Simulation summary

crystal, symmetry, theory, result
Ca2Ir4GaGe3, P-4m2, r2SCAN meta-GGA, average Bader volume per Ca atom 13.0 Å^3; average Bader volume per Ir atom 23.5 Å^3; average Bader volume per Ga atom 13.5 Å^3; average Bader volume per Ge atom 15.2 Å^3
SnGa3Ni2La2, Cmmm, r2SCAN meta-GGA, interband contribution to ε2 at 3 eV 10; interband contribution to ε2 at 5 eV 8.6
Na2In, C2221, r2SCAN meta-GGA, C11 23.8 GPa; C12 13.9 GPa; C13 7.0 GPa; C22 27.3 GPa; C23 13.8 GPa; C33 31.3 GPa
RbTe3, C2/m, r²SCAN+rVV10, NN Te–Te separation 2.83 angstrom; minimum rubidium–tellurium bond distance d_min 3.77 angstrom
W3CrLi4O12, P1, r²SCAN+U, average Bader volume per Li atom 3.0 Å^3; average Bader volume per Cr atom 7.7 Å^3; average Bader volume per W atom 8.9 Å^3; average Bader volume per O atom 12.9 Å^3
KPb2, P63/mmc, r2SCAN meta-GGA, EFG tensor eigenvalue Vzz for K -0.02 ×10²¹ V/m²
AcMn2O6, P-31m, r2SCAN meta-GGA, ⟨μ_spin(Mn)⟩ including induced moments 2.49 μ_B
VMn2Se6, C2/m, r²SCAN+rVV10, C11 43.3 GPa; C12 24.6 GPa; C13 37.6 GPa; C22 98.5 GPa; C23 23.7 GPa; C33 54.5 GPa
MgCaSi2, Pnma, r2SCAN meta-GGA, real part of the relative permittivity at 633 nm 8.2; imaginary part of the dielectric function at 633 nm 12
MgRuF6, R-3, r2SCAN meta-GGA, C15 1.3 GPa
ZnRh2Sc2, C2/c, r2SCAN meta-GGA, C11 179 GPa; C12 90.5 GPa; C13 87.2 GPa; C22 174 GPa; C23 93.6 GPa; C33 138 GPa
CrMnSe4, P2/m, r²SCAN+rVV10, site-resolved magnetic moment (Mn) 3.26 μ_B; site-resolved magnetic moment (Cr) 2.72 μ_B
Pt6MgGe, P4/mmm, r2SCAN meta-GGA, modulus of rigidity 78.0 GPa; Young's modulus E 209 GPa; lateral contraction ratio ν 0.34; ρ 17.4 g cm⁻³; inverse volume compressibility 220 GPa; universal anisotropy index A^U 0.27
GaPd4Sc, C2/m, r2SCAN meta-GGA, interband contribution to ε2 at 3 eV 13; interband contribution to ε2 at 5 eV 8.3
Sn2Sc2Ca2O, I4/mmm, r2SCAN meta-GGA, reflectance at 450 nm 40 %; reflectance at 550 nm 37 %; reflectance at 633 nm 41 %; reflectance at 650 nm 40 %
CdZnO2, Pna21, r2SCAN meta-GGA, heat of formation -1.41 eV/atom